Calculated properties

r2SCAN on HSE06 geometries predicts that the Pt(Si)–As(Si) pair in silicon (Si) (charge -1, spin 1, about C3v symmetry, nucleus: Si with 3 Si at 2.34 to 2.36 Å and 1 As at 2.37 Å, 3.88 Å from the atom with the most spin, mean of 3 alike) (remark: the ground state is unsure; sensitive to the k-mesh; rough, as it's sensitive to the k-mesh; the isotropic part lacks core polarization) has a Si-29 contact hyperfine constant of -11.0 MHz and an axial component b of the ²⁹Si hyperfine tensor (A∥ = a + 2b) of -1.23 MHz. r2SCAN on HSE06 geometries predicts that the Oᵢ–Oᵢ pair in 4H-silicon carbide (4H polytype, charge -1, spin 1/2, about C1 symmetry, nucleus: Si with 2 O at 1.63 to 1.75 Å and 3 C at 1.87 to 1.95 Å, 1.95 Å from the atom with the most spin) (remark: this charge is never the stable one; the isotropic part lacks core polarization) has a Si-29 contact hyperfine constant of 13.0 MHz and an axial component b of the ²⁹Si hyperfine tensor (A∥ = a + 2b) of -3.95 MHz.